Compound  Case  Theory  Remark  Result
4H-SiC  silicon-site iridium, h configuration on the Si sublattice, M(q = +1) = 0 μ_B, M(q = 0) = 1 μ_B  r2SCAN  from an extrapolated curve; such barriers missed their lab check, and real ones can be far lower  E$_{b}$,n (classical, CC diagram, q = +1 before capture) 0.70 eV
wurtzite ZnO  nitrogen in an interstitial position, spin state with total moment 0 μB for defect charge +3 and 1 μB for defect charge +2  HISS  the same atoms are lower as another defect; one charge is never the lowest (negative U); from an extrapolated curve; such barriers missed their lab check, and real ones can be far lower  E$_{b}$,n (classical, CC diagram, q = +3 before capture) 0.09 eV